formula	symmetry	functional	remark	result
trigonal CuPtZn	#156	DFT-r2SCAN	-	mean Bader basin volume (Pt) 18.4 Å³; mean Bader basin volume (Cu) 11.0 Å³; mean Bader basin volume (Zn) 10.7 Å³
orthorhombic AgGdSrTe$_3$	#63	r2SCAN+rVV10	-	mean Bader basin volume (Ag) 22.1 Å³; mean Bader basin volume (Sr) 20.8 Å³; mean Bader basin volume (Gd) 18.6 Å³; mean Bader basin volume (Te) 41.3 Å³
La2Ag3	Fdd2	DFT-r2SCAN	-	plasma frequency 2.17 eV; rms Fermi velocity 2.07 ×10⁵ m/s; resistivity times mean free path 23.5 ×10⁻¹⁶ Ω m²; lowest plasma frequency 1.99 eV; highest plasma frequency 2.47 eV; resistivity times mean free path along best axis 19.1 ×10⁻¹⁶ Ω m²
orthorhombic AgLaSe$_3$Sr	#62	r2SCAN+rVV10	-	electron mass (along b) 0.42 m_e; electron mass (along a) 1.3 m_e; electron mass (along c) 6.1 m_e
Y3GaC3	Pmma	DFT-r2SCAN	-	mean interband ε2 from 800 to 2500 nm 17
cubic BiCa$_6$O$_8$	#225	DFT-r2SCAN	-	electrons per atom (filled shells, Bi 6s) 1.4; band centre from the Fermi level (filled shells, Bi 6s) -9.69 eV; electrons per atom (filled shells, Bi 6p) 1.4; band centre from the Fermi level (filled shells, Bi 6p) -5.21 eV; electrons per atom (filled shells, O 2p) 5.3; band centre from the Fermi level (filled shells, O 2p) -3.40 eV
monoclinic F$_7$Mn$_2$	#15	r2SCAN+U+rVV10	-	volume 12.4 Å³/atom
C17H14N4OS	P-1	r2SCAN+rVV10	-	distance to the next valence band 0.10 eV
ScCu4Zn8	I4/mmm	DFT-r2SCAN	metallic, and in good metals electrons carry most of the heat	bulk over shear modulus 2.47; longitudinal sound speed 4.81 km/s; transverse sound speed 2.47 km/s; mean sound speed 2.76 km/s; Debye temperature 343 K; minimum lattice thermal conductivity 0.94 W/(m K)
orthorhombic Co$_3$IrSc$_4$	#47	DFT-r2SCAN	-	electrons per atom (filled shells, Sc 3d) 2.0; band centre from the Fermi level (filled shells, Sc 3d) -2.03 eV; electrons per atom (filled shells, Co 3d) 7.9; band centre from the Fermi level (filled shells, Co 3d) -1.81 eV; electrons per atom (filled shells, Ir 5d) 8.1; band centre from the Fermi level (filled shells, Ir 5d) -2.97 eV
tetragonal Ba$_9$Ge$_4$O	#87	DFT-r2SCAN	-	elastic constant (C11) 41.2 GPa; elastic constant (C12) 14.9 GPa; elastic constant (C13) 19.2 GPa; elastic constant (C33) 56.4 GPa; elastic constant (C44) 16.9 GPa; elastic constant (C66) 15.5 GPa
orthorhombic Al$_2$MnSc$_8$	#71	DFT-r2SCAN	-	mean Bader basin volume (Sc) 15.4 Å³; mean Bader basin volume (Mn) 38.3 Å³; mean Bader basin volume (Al) 38.8 Å³
tetragonal Al$_2$Co$_3$Mg	#123	DFT-r2SCAN	-	elastic constant (C11) 263 GPa; elastic constant (C12) 76.1 GPa; elastic constant (C13) 61.6 GPa; elastic constant (C33) 172 GPa; elastic constant (C44) 133 GPa; elastic constant (C66) 128 GPa
monoclinic Li$_2$Na$_2$NiO$_6$Te	#5	DFT-HSE06	-	sizes of the largest moments within atomic spheres (Ni) 1.71 μB
KCrP2Se2S5	C2	r2SCAN+rVV10	-	formation energy -0.66 eV/atom
triclinic C$_{18}$H$_{30}$CoN$_8$O$_{10}$	#2	r2SCAN+rVV10	-	nearest neighbours (Co–O) 2.09 Å